{"formula": "CaNi4AsP2", "sg": "P4/mmm", "xc": "LDA", "formation energy [eV per atom]": -0.67}
{"formula": "TaMoSi4C6", "sg": "P3m1, #156", "xc": "TM", "formation energy [eV per atom]": 0.02}